Computed values

At the r²SCAN level, Bi₂SeS₂ (Pnma) shows a density of 6.88 g/cm³, an energy above competing phases of 14 meV/atom and a cohesive energy of 3.00 eV/atom. According to r²SCAN, Ga₇Re(BF₄)₈ (P1) has a density of 3.30 g/cm³, an energy above competing phases of 158 meV/atom and a cohesive energy of 4.69 eV/atom. At the r²SCAN+rVV10 level, Bi₂TeBr (R3̄m) shows a computed band gap of 0.00 eV. At the HSE06+D3 level, CdGaPS (R3m) shows a computed band gap of 2.33 eV. According to r²SCAN, Ba24Pt3Ti20GeO72 (P3m1) has a net moment of 0.00 μB per atom. At the RPBE level, the (101) surface plane of Fe₅Co₆Al (Immm) shows a work function of 4.23 eV. At the r²SCAN level, SrAu2Sn2 (P4/nmm) (face: (0 0 1)) shows a surface energy of the lowest termination of (001) of 0.56 J/m² and a work function of the lowest termination of (001) of 4.54 eV. According to r²SCAN, Ba₃Ca₃Mo₂N₈ (P2₁2₁2₁) has an energy of formation of -1.16 eV per atom. At the the study of adsorption in BEEF-vdW (on RPBE's structures) level, the (010) surface plane of Cu₂GeS₃ (Imm2) shows a spread of the adsorption energy of H over BEEF-vdW's ensemble of 0.28 eV. According to r²SCAN, a neutral In vacancy in In₃SeS₃ (I4̄3m) has a change of the net moment by a vacancy of 0.00 μB. At the r²SCAN level, BaTb₂MgO₅ (Pnma) shows an energy of formation of -3.45 eV per atom. At the r²SCAN level, InHf₃N₂ (P6₃/mmc) shows a shear modulus of 117 GPa and a Young's modulus of 290 GPa. According to r²SCAN+rVV10, Ag2SiTe3 (Imm2) has an energy of the cheapest swap of two unlike atoms of 1.06 eV. According to r²SCAN, MgRuB (Pnma) has a density of 6.27 g/cm³, an energy above competing phases of 125 meV/atom, a cohesive energy of 4.90 eV/atom and a states at Fermi level of 0.39 per eV per atom. According to r²SCAN, ZrTa₁₁Si₂₄ (C2) has a density of 8.73 g/cm³, an energy above competing phases of 14 meV/atom, a cohesive energy of 6.16 eV/atom and a states at Fermi level of 0.33 per eV per atom. At the r²SCAN level, La₅Tl₂Bi₂ (Cmce) shows a volume of 34.8 Å³ per atom.